Task: estimate the r2SCAN+rVV10 result for CsSrVSe4 [P2_1/m, #11].
Answer: avg. Bader vol. (Cs) 38.5 Å3, avg. Bader vol. (Sr) 19.6 Å3, avg. Bader vol. (V) 10.5 Å3 and avg. Bader vol. (Se) 38.0 Å3

Task: estimate the r2SCAN meta-GGA result for MgAlIO6 [P-31c, #163].
Answer: avg. Bader vol. (Mg) 5.1 Å3, avg. Bader vol. (Al) 3.1 Å3, avg. Bader vol. (I) 8.2 Å3 and avg. Bader vol. (O) 13.1 Å3

Task: estimate the r2SCAN meta-GGA result for ScPd8Ag2 [C2/m, #12].
Answer: avg. Bader vol. (Sc) 9.7 Å3, avg. Bader vol. (Pd) 16.4 Å3 and avg. Bader vol. (Ag) 15.4 Å3

Q: What does r2SCAN+U give for CeAm2TaO6 [P2_1/c, #14]?
A: The avg. Bader vol. (Ce) is 17.5 Å3, the avg. Bader vol. (Am) is 20.2 Å3, the avg. Bader vol. (Ta) is 9.2 Å3 and the avg. Bader vol. (O) is 13.4 Å3.

Task: estimate the r2SCAN meta-GGA result for La2Ni2Ag3 [C2/m, #12].
Answer: avg. Bader vol. (La) 22.1 Å3, avg. Bader vol. (Ni) 17.2 Å3 and avg. Bader vol. (Ag) 21.2 Å3

Task: estimate the r2SCAN+rVV10 result for Cs3KH4 [Cmmm].
Answer: avg. Bader vol. (Cs) 41.4 Å3, avg. Bader vol. (K) 25.7 Å3 and avg. Bader vol. (H) 20.3 Å3

Q: What does r2SCAN+rVV10 give for C2H6N6O2 [Cc, #9]?
A: The avg. Bader vol. (C) is 6.6 Å3, the avg. Bader vol. (H) is 2.9 Å3, the avg. Bader vol. (O) is 15.2 Å3 and the avg. Bader vol. (N) is 12.8 Å3.

Q: What does r2SCAN meta-GGA give for La2CoNi3 [R-3m, #166]?
A: The avg. Bader vol. (La) is 19.5 Å3, the avg. Bader vol. (Ni) is 14.8 Å3 and the avg. Bader vol. (Co) is 14.7 Å3.

Q: What does r2SCAN meta-GGA give for Ca3Cu6Zn2 [Im-3m, #229]?
A: The avg. Bader vol. (Ca) is 14.8 Å3, the avg. Bader vol. (Cu) is 17.2 Å3 and the avg. Bader vol. (Zn) is 19.6 Å3.

Q: What does r2SCAN meta-GGA give for Ca2ScSbO6 [P2_1/m, #11]?
A: The avg. Bader vol. (Ca) is 11.6 Å3, the avg. Bader vol. (Sc) is 8.2 Å3, the avg. Bader vol. (Sb) is 8.8 Å3 and the avg. Bader vol. (O) is 13.6 Å3.

Task: estimate the r2SCAN meta-GGA result for Nb2VMo8 [P1, #1].
Answer: avg. Bader vol. (Nb) 14.8 Å3, avg. Bader vol. (V) 11.6 Å3 and avg. Bader vol. (Mo) 16.6 Å3

Task: estimate the r2SCAN meta-GGA result for Li2Ta4O11 [R-3c, #167].
Answer: avg. Bader vol. (Li) 4.0 Å3, avg. Bader vol. (Ta) 8.9 Å3 and avg. Bader vol. (O) 14.4 Å3

Q: What does r2SCAN meta-GGA give for PrMg2Cu9 [P6_3/mmc, #194]?
A: The avg. Bader vol. (Pr) is 19.2 Å3, the avg. Bader vol. (Mg) is 6.4 Å3 and the avg. Bader vol. (Cu) is 15.9 Å3.

Q: What does r2SCAN meta-GGA give for CaCe2PN5 [I4/mcm, #140]?
A: The avg. Bader vol. (Ca) is 12.4 Å3, the avg. Bader vol. (Ce) is 15.6 Å3, the avg. Bader vol. (P) is 3.6 Å3 and the avg. Bader vol. (N) is 14.0 Å3.

Q: What does r2SCAN meta-GGA give for Zr5Au4Al [P4/mmm, #123]?
A: The avg. Bader vol. (Zr) is 15.6 Å3, the avg. Bader vol. (Au) is 23.9 Å3 and the avg. Bader vol. (Al) is 21.0 Å3.

Task: estimate the r2SCAN meta-GGA result for La3Mn2Si2N3 [I4/mmm, #139].
Answer: avg. Bader vol. (La) 20.0 Å3, avg. Bader vol. (Mn) 13.6 Å3, avg. Bader vol. (Si) 15.2 Å3 and avg. Bader vol. (N) 16.4 Å3

Task: estimate the r2SCAN meta-GGA result for Ni2IrPd [Pmmm, #47].
Answer: avg. Bader vol. (Ni) 10.1 Å3, avg. Bader vol. (Ir) 15.8 Å3 and avg. Bader vol. (Pd) 14.8 Å3

Q: What does r2SCAN meta-GGA give for Sr20Ta8O39 [P1]?
A: The avg. Bader vol. (Sr) is 16.8 Å3, the avg. Bader vol. (Ta) is 9.9 Å3 and the avg. Bader vol. (O) is 15.1 Å3.

Task: estimate the r2SCAN+rVV10 result for C8H10F3N3O4 [P1, #1].
Answer: avg. Bader vol. (C) 7.0 Å3, avg. Bader vol. (H) 4.1 Å3, avg. Bader vol. (O) 17.2 Å3, avg. Bader vol. (N) 13.6 Å3 and avg. Bader vol. (F) 14.6 Å3

Task: estimate the r2SCAN meta-GGA result for Hf3Pd2Zn7 [R-3m, #166].
Answer: avg. Bader vol. (Hf) 16.7 Å3, avg. Bader vol. (Pd) 18.5 Å3 and avg. Bader vol. (Zn) 14.7 Å3

Q: What does r2SCAN meta-GGA give for HfNbC2 [R-3m, #166]?
A: The avg. Bader vol. (Hf) is 10.9 Å3, the avg. Bader vol. (Nb) is 11.0 Å3 and the avg. Bader vol. (C) is 12.7 Å3.

Task: estimate the r2SCAN meta-GGA result for strontium magnesium molybdate [Fm-3m, #225].
Answer: avg. Bader vol. (Sr) 16.0 Å3, avg. Bader vol. (Mg) 4.3 Å3, avg. Bader vol. (Mo) 8.1 Å3 and avg. Bader vol. (O) 13.1 Å3

Task: estimate the r2SCAN meta-GGA result for Gd4NiO4Se4 [C2/m].
Answer: avg. Bader vol. (Gd) 15.9 Å3, avg. Bader vol. (Ni) 10.9 Å3, avg. Bader vol. (O) 13.3 Å3 and avg. Bader vol. (Se) 29.0 Å3

Q: What does r2SCAN meta-GGA give for CsCo2P2 [I4/mmm, #139]?
A: The avg. Bader vol. (Cs) is 31.2 Å3, the avg. Bader vol. (Co) is 11.9 Å3 and the avg. Bader vol. (P) is 21.6 Å3.

Task: estimate the r2SCAN meta-GGA result for Li3Ca2PaSe6 [C2/m, #12].
Answer: avg. Bader vol. (Li) 4.2 Å3, avg. Bader vol. (Ca) 13.6 Å3, avg. Bader vol. (Pa) 19.7 Å3 and avg. Bader vol. (Se) 37.6 Å3

Task: estimate the r2SCAN meta-GGA result for V5Ru6In [Immm].
Answer: avg. Bader vol. (V) 9.4 Å3, avg. Bader vol. (Ru) 17.7 Å3 and avg. Bader vol. (In) 14.2 Å3

Task: estimate the r2SCAN+rVV10 result for Cs3Rb3CaCl8 [R-3m, #166].
Answer: avg. Bader vol. (Cs) 38.6 Å3, avg. Bader vol. (Rb) 28.5 Å3, avg. Bader vol. (Ca) 13.3 Å3 and avg. Bader vol. (Cl) 37.6 Å3

Task: estimate the r2SCAN meta-GGA result for La2CrO6 [C2/c, #15].
Answer: avg. Bader vol. (La) 18.5 Å3, avg. Bader vol. (Cr) 6.9 Å3 and avg. Bader vol. (O) 14.1 Å3

Task: estimate the r2SCAN+rVV10 result for RaLa2ZnS5 [I4/mcm, #140].
Answer: avg. Bader vol. (Ra) 29.3 Å3, avg. Bader vol. (La) 20.3 Å3, avg. Bader vol. (Zn) 12.5 Å3 and avg. Bader vol. (S) 27.5 Å3

Q: What does r2SCAN meta-GGA give for calcium triphosphide [C2/m, #12]?
A: The avg. Bader vol. (Ca) is 14.0 Å3 and the avg. Bader vol. (P) is 22.5 Å3.

Q: What does r2SCAN meta-GGA give for Ag2ZnAl [Imm2, #44]?
A: The avg. Bader vol. (Ag) is 19.0 Å3, the avg. Bader vol. (Zn) is 14.3 Å3 and the avg. Bader vol. (Al) is 10.9 Å3.

Q: What does r2SCAN+rVV10 give for C20H15FN2O2 [P-1, #2]?
A: The avg. Bader vol. (C) is 9.8 Å3, the avg. Bader vol. (H) is 6.7 Å3, the avg. Bader vol. (O) is 13.6 Å3, the avg. Bader vol. (N) is 14.8 Å3 and the avg. Bader vol. (F) is 14.8 Å3.